First-principles data

silicon carbodiimide nitride (Aea2), H_i center / DD-RSH-CAM / distance from the H atom to its nearest neighbour, N (charge +1) 1.01 Å / distance from the H atom to its nearest neighbour, C (charge -1) 1.10 Å